Simulation summary

Formula; Space group; Case; Functional; Remark; Result
an extra Ti atom in amorphous Ru80P20; -; relaxed from the largest voids, mean over sites; r2SCAN; a learned potential made the glass; "Bader charge of Ti at the saddle point of the lowest-barrier hop 1.42 e; VB(Ti) at the TS of the lowest-Ea hop 8.8 Å³; magnetic moment on Ti at the transition state for the lowest-energy-barrier hop 0.0 Bohr magnetons; nearest-neighbour distance of Ti at the saddle point of the lowest-barrier hop 2.40 Å"
clean (001)-oriented C54 TiSi2 surface; -; "surface Ti atom (bonded to 8 Si, and to N of the adsorbate; 0.1 Å below the adsorbate-free surface's top heavy atom) beside reacted N2O (split into N2 (on Ti) and O (on Si and Ti)), coverage 0.64 per nm²"; r²SCAN on r²SCAN+rVV10 geometries; "the thin slab distorts; the surface is metastable, as it has a lower form; other products may be lower"; "Q_Bader of Ti (ground state) 1.28 e; q_Bader(Ti) with the core hole (hole charge included) 0.88 e"
fluorinated anatase TiO2(001), with 4.7 terminal F per nm²; -; "surface Ti atom (bonded to 5 O; 1.6 Å below the surface's top heavy atom; one of 3 alike)"; r²SCAN on r²SCAN+rVV10 geometries; the real surface's full reconstruction is left out; "Q_Bader of Ti (ground state) 2.29 e; q_Bader(Ti) with the core hole (hole charge included) 2.10 e"
pristine TiN (100) facet; -; "surface Ti atom (bonded to 5 N, and to O of the adsorbate; level with the adsorbate-free surface's top heavy atom; one of 2 alike) beside reacted HCOOH (split into CHO2 (on Ti) and H (on N)), coverage 0.86 per nm²"; r²SCAN on r²SCAN+rVV10 geometries; other products may be lower; "Q_Bader of Ti (ground state) 1.91 e; q_Bader(Ti) with the core hole (hole charge included) 1.53 e"
SiO2(101) (α-cristobalite, single SiOH: 4.9 nm⁻²); -; Ti atom (bonded to 4 F, and to 2 O of the surface) of intact adsorbed TiF4, coverage 0.61 per nm²; r²SCAN on r²SCAN+rVV10 geometries; -; Q_Bader of Ti (ground state) 2.44 e
TiN(001)/monoclinic HfO2(010)/TiN(001) capacitor with excess oxygen (7.5 atoms/nm²); -; "Ti atom (bonded to 1 O at 1.93 Å and 5 N at 2.06 to 2.26 Å; in the electrode's outer plane) in a stack"; r2SCAN; one small model of the interface; topological (Bader) charge of Ti in the ground state 2.05 e
titanium interstitial in amorphous Ti42Si8N50; -; relaxed from the largest voids, mean over sites; r2SCAN; a learned potential made the glass; "Bader charge of Ti at the saddle point of the lowest-barrier hop 1.60 e; VB(Ti) at the TS of the lowest-Ea hop 10.2 Å³; magnetic moment on Ti at the transition state for the lowest-energy-barrier hop 0.1 Bohr magnetons; nearest-neighbour distance of Ti at the saddle point of the lowest-barrier hop 1.95 Å"
dimolybdenum nitride; I41/amd; interstitial titanium (Ti(i)) diffusion; r2SCAN; -; "Bader charge on Ti in the most stable configuration 1.26 e; m_Ti, lowest-energy state 0.0 Bohr magnetons; ground-state relaxation volume 19.6 Å³; shortest Ti-N distance in the lowest-energy state 2.00 Å; shortest Ti-Mo distance in the lowest-energy state 2.28 Å"
RuAl; Pm-3m; Ti on Ru's site at the top of the slip by [001] on (110); r2SCAN; this method probably overstates the magnetism; "Q_Bader(Ti), site nearest the fault plane 1.24 e; nearest-neighbor distance of Ti on the site nearest the fault plane 2.583 Å; Q_Bader(Ti), far from the fault 1.26 e; shortest interatomic distance to Ti at a site far from the fault 2.726 Å"
hydroxylated α-Al2O3(0001) slab carrying 15.3 bridging OH groups per square nanometer of surface; -; Ti atom (bonded to 4 Br, and to 3 O of the surface) of intact adsorbed TiBr4, coverage 0.73 per nm²; r²SCAN on r²SCAN+rVV10 geometries; less sure, as electrons probably drifted into a level that the hole pulls down; "q_Bader(Ti) with the core hole (hole charge included) 1.74 e; increase in the adsorbate's Bader electron population with the core hole (an overestimate of the charge transfer) 0.42"
one Ti atom on free-standing graphene with a single C vacancy under 2% biaxial tensile strain; -; where it lands; r²SCAN+rVV10; -; "Bader partial charge of titanium 1.59 e; Hirshfeld atomic spin moment, Ti 0.00 Bohr magnetons; net spin moment 0 Bohr magnetons; shortest Ti–C distance d_min 1.92 Å"
amorphous InGaZnO4 with 6.9 OH groups/nm²; -; Ti atom (bonded to 4 N, and to O of the surface) of intact adsorbed Ti(NMe2)4, coverage 0.86 per nm²; r²SCAN on r²SCAN+rVV10 geometries; "one small patch, and a learned potential made the glass; the surface is metastable, as it has a lower form"; "Q_Bader of Ti (ground state) 2.09 e; q_Bader(Ti) with the core hole (hole charge included) 1.80 e; increase in the adsorbate's Bader electron population with the core hole (an overestimate of the charge transfer) 0.20"
tungsten semicarbide; P-31m; interstitial titanium (Ti(i)) diffusion; r2SCAN; -; "Bader charge on Ti in the most stable configuration 1.18 e; m_Ti, lowest-energy state 0.0 Bohr magnetons; ground-state relaxation volume 13.8 Å³; shortest Ti-C distance in the lowest-energy state 2.22 Å; shortest Ti-W distance in the lowest-energy state 2.34 Å"
single titanium adatom on suspended monolayer GaS without defects; -; where it lands; r²SCAN+rVV10; -; "Bader partial charge of titanium 0.98 e; Hirshfeld atomic spin moment, Ti 2.50 Bohr magnetons; net spin moment 4 Bohr magnetons; shortest Ti–S distance d_min 2.52 Å"
clean CoSi2(111) surface with Si–Co–Si trilayer termination; -; Ti atom (bonded to 4 Cl, and to Co and 2 Si of the surface) of intact adsorbed TiCl4, coverage 0.91 per nm²; r²SCAN on r²SCAN+rVV10 geometries; at best metastable, as a reacted form is lower; "Q_Bader of Ti (ground state) 1.78 e; q_Bader(Ti) with the core hole (hole charge included) 1.40 e; increase in the adsorbate's Bader electron population with the core hole (an overestimate of the charge transfer) 1.22"
ruthenium metal; P63/mmc; Ti(Ru) defect; r2SCAN; -; "partial charge on titanium from Bader analysis 1.45 e; magnetic moment on the Ti atom 0.0 Bohr magnetons; relaxation volume ΔV_rel 1.8 Å³; closest Ti-Ru contact 2.66 Å"